Q: What does PET-OMAD-S (machine-learned potential) give for Mg<sub>3</sub>Rh<sub>2</sub>Cu (P4/mmm)?
A: The compression modulus is 102 GPa.

Q: What does PET-OMAD-S (machine-learned potential) give for Ba2SrS3 (P-3m1)?
A: The compression modulus is 47 GPa.

Task: estimate the PET-OMAD-S (machine-learned potential) result for ordered In<sub>0.25</sub>Ga<sub>0.75</sub>S (Pm).
Answer: compression modulus 27 GPa

Task: estimate the DFT (PBEsol) result for InGaAl2P3Sb (Cm).
Answer: compression modulus 71 GPa

Q: What does rVV10 give for Cu2SbPS8 (C2)?
A: The compression modulus is 20 GPa.

Task: estimate the DFT (r2SCAN) result for Ga<sub>3</sub>NPAs (Imm2).
Answer: compression modulus 102 GPa

Task: estimate the DFT (PBEsol) result for La<sub>2</sub>AuCu (Pm).
Answer: compression modulus 61 GPa

Task: estimate the DFT (PBEsol) result for Hf2ZrMoSi2 (Fmm2).
Answer: compression modulus 164 GPa